Computed values

compound	symmetry	theory	magnetization M [μB/atom]
CsTaNbS4	P21/m	r2SCAN	0.0
CoP	Pnma	r2SCAN	0.1
TaSn2	Fddd	r2SCAN	0.0
LuRh6SiP3	P-6m2	r2SCAN	0.0
BaNi2Ge2	I4/mmm	PBE	0.0
BaIn2GeTe6	I422	r2SCAN+rVV10	0.0
antiperovskite Ca3TlN	-	r2SCAN+rVV10	0.0
KAuO2	Pmmm	r2SCAN+rVV10	0.0
TiVN2	P63/mmc	r2SCAN	0.0
Pb5Sn4Te10	R-3m	r2SCAN	0.0
Ru2GaGe	P4/mmm	r2SCAN	0.0
Ti2Rh	I4/mmm	r2SCAN	0.0
ScRhP	P-62m	r2SCAN	0.0
NaYCdF6	P3	r2SCAN+rVV10	0.0
AlGeSe	P-3m1	r2SCAN+D4	0.0
NaNO2	P21/c	r2SCAN	0.0